Formula	Space group	Functional	Calculated onset above band gap [eV]	Onset of direct absorption at 10 per μm [eV]	Direct absorption at 589 nm [per μm]	Efficiency of an ideal solar cell 0.5 μm thick by direct absorption [%]
tetragonal Rb2CdSnSe4	I-42m, no. 121	r2SCAN+rVV10 shifted to the HSE06 gap	0.03	3.23	0.00	7.9
tetragonal Ag2MgSiS4	I-42m, no. 121	r2SCAN shifted to the HSE06 gap	0.15	4.17	0.00	6.5
monoclinic K3YU2Te6	C2/m, no. 12	r2SCAN+rVV10 shifted to the HSE06 gap	0.03	1.44	4.7	30.8
monoclinic YRhF7	P21/c, no. 14	r2SCAN shifted to the HSE06 gap	0.01	2.37	0.00	10.0